DFT results

r2SCAN+rVV10 predicts that RuCp2 adsorbed on bare bixbyite Y2O3(111) (0.52 intact molecules per nm²) has a shortest adsorbate–surface C–Y distance of 2.95 Å, a maximum adsorption-induced Ru–C bond length change of -0.014 Å and a largest Δd(C-C) on adsorption of 0.011 Å.